Simulation summary

compound, system, method, remark, "greatest depth of the O (below the host's highest atom, negative above it) [Å]", closest approach of the projectile to any N atom [Å], closest approach of the projectile to any Ti atom [Å], greatest recoil energy of any of the slab's Ti atoms [eV], greatest recoil energy of any of the slab's N atoms [eV]
clean TiN(100), "one impact of a neutral 25 eV O atom, incident along the normal, aimed at a point 0.1 Å from the highest Ti atom, on a line that passes 0.10 Å from Ti 0.2 Å below the top and 0.10 Å from N 2.2 Å below the top, slab at 0 K", r2SCAN molecular dynamics, "the pseudopotentials make the closest collision's repulsion too high; one trajectory, not a mean", -0.86, 2.25, 1.03, 14.38, 1.52